First-principles data

Formula & Symmetry & Theory & Shear modulus [GPa] & Young's modulus [GPa] & experimental value \\
\hline
rhombohedral antimony & R-3m & r2SCAN+D4 & 26 & 64 & shear modulus 19.6 GPa (291 K), Young's modulus 77.47 GPa \\
La$_{3}$In$_{7}$ & Cmmm & r²SCAN & 26 & 65 & - \\
NiTi6N4 & Cmcm & r²SCAN & 140 & 351 & - \\
Co$_{2}$Ga$_{3}$ & P-3m1 & DFT-LDA & 79 & 205 & - \\
MgAuZn & Cmcm & r²SCAN & 33 & 88 & - \\
Fe$_{4}$Zn & R-3m & r²SCAN & 66 & 174 & - \\
Nb$_{2}$Se & C2/m & r2SCAN+rVV10 & 62 & 162 & - \\
HgPt2Te3 & P-3m1 & r2SCAN+rVV10 & 24 & 63 & - \\
Sc4GeTe3 & I4/mmm & r²SCAN & 41 & 103 & - \\
TcRh & P-6m2 & r²SCAN & 157 & 405 & - \\
Hf2B3 & Cmcm & r²SCAN & 214 & 490 & - \\
BaCu$_{2}$Ge & Pmmn & r²SCAN & 23 & 61 & - \\
Fe2Ir & I4/mmm & r²SCAN & 103 & 268 & - \\
moncheite (platinum ditelluride) & - & r2SCAN+D4 & 33 & 83 & - \\
Sc$_{2}$MgHg & Fm-3m & r2SCAN+rVV10 & 38 & 96 & - \\
FeCo7 & Fm-3m & r²SCAN & 92 & 240 & - \\
BaSrMgWO$_{6}$ & F-43m & r2SCAN+rVV10 & 91 & 226 & - \\
LaCoGe & P4/nmm & r²SCAN & 35 & 87 & - \\
Cd2Zn2TeS3 & C2 & r2SCAN+rVV10 & 22 & 60 & - \\
Zr$_{3}$PbO & Cmcm & r²SCAN & 43 & 117 & - \\
Y2Te & I4/mmm & GGA-PBEsol & 32 & 82 & - \\
YAuIn$_{2}$ & I4/mmm & r²SCAN & 33 & 86 & - \\
LiNi$_{2}$Si & Fm-3m & r²SCAN & 70 & 183 & - \\
SmPdIn & P-62m & r²SCAN & 25 & 67 & - \\
La$_{3}$Sb$_{5}$O$_{12}$ & I-43m & r²SCAN & 38 & 94 & - \\
ZrFe$_{3}$Si$_{2}$ & P6/mmm & r²SCAN & 100 & 247 & - \\
GdSnTe & P4/nmm & r²SCAN & 34 & 85 & - \\
rubidium tellurite & P-3 & r²SCAN & 11 & 29 & - \\
Mn$_{3}$Pt$_{12}$Ga & P4/mmm & r²SCAN & 85 & 228 & - \\
CdIn4Sb4S & R3m & r2SCAN+rVV10 & 21 & 55 & - \\
Mg$_{3}$Ge$_{9}$B$_{36}$C & R3m & GGA-PBEsol & 108 & 263 & - \\
AgCdInSe$_{3}$ & I-42d & r2SCAN+rVV10 & 13 & 36 & - \\